Calculated properties

Crystal, Symmetry, System, Theory, Result
TiSiO4, "F-43m, #216", started as I-4, SevenNet-0 (machine-learned potential), enthalpy of formation -2.96 eV/atom
CoMn, "Pm-3m, #221", -, MACE-MPA-0 (machine-learned potential), G_VRH 105.5 GPa; Hill-averaged Young's modulus 264.6 GPa; elastic constant C11 271.8 GPa; elastic constant C12 133.5 GPa; elastic constant C44 139.9 GPa; Poisson's ratio (Voigt–Reuss–Hill average) 0.254
Cu2GaBSe4, I-4, -, vdW-DF-cx, calculated bandgap 0.97 eV
ordered Sc0.5Al0.5N, "R3m, #160", -, GGA-PBE, enthalpy of formation -1.39 eV/atom
BaSrNb2O6, Fm-3m, -, GGA-PBEsol, atomic volume 13.3 Å^3/atom
ordered AlAs0.5Sb0.5, "P-4m2, #115", +1% uniaxial strain along [110], PBE+D3(BJ), atomic volume 25.9 Å^3/atom
RhNiCu, "I4mm, #107", -1% biaxial strain in the (001) plane, DFT-LDA, net magnetic moment μ 0.21 Bohr magnetons per atom
PbSe, -, sheet, BLYP, average in-plane Young's modulus of the sheet 42.46 N/m
AgMg, "R-3m, #166", -, MACE-MPA-0 (machine-learned potential), elastic constant C44 23.72 GPa; Poisson's ratio (Voigt–Reuss–Hill average) 0.327; aggregate compressional wave velocity VP 3.853 km s⁻¹; polycrystalline transverse sound velocity 1.952 km s⁻¹; Debye temperature ΘD from the average sound velocity 244.0 K
Pd2Ge, P63/mmc, at 6 GPa, LAK, calculated bandgap 0.00 eV
Si5Ge3, P-43m, -, GFN1-xTB (tight binding), frequency of the lowest Γ-point optical mode (negative values denote imaginary frequencies) 80.19 cm⁻¹
ZrN, P63/mmc, -, GGA-PBEsol, mean density of states in a window of roughly ±0.2 eV centred on EF 0.343 states/eV per atom; average Fermi velocity 5.702 10⁵ m/s
Mn6Pd7Al13, R-3, -, GGA-PBE, largest atomic spin magnetic moment 2.800 Bohr magnetons
KSrFe4As4, "C2/m, #12", -, SevenNet-l3i5 (machine-learned potential), atomic volume 19.0 Å^3/atom
MgGa2GeN4, "I-4, #82", -1.5% biaxial strain in the (110) plane, PET-MAD-S 1.6 (machine-learned potential), atomic volume 11.3 Å^3/atom
RhS2, "Pnnm, #58", -, GGA-PBEsol, mass density 5.847 g/cm^3; mean nearest-neighbour (NN) spacing 2.342 Å; cell parameter a 4.636 Å; b-axis lattice constant 5.609 Å; c 3.649 Å; mean distance d_avg of the 6 nearest atoms from the Rh site 2.359 Å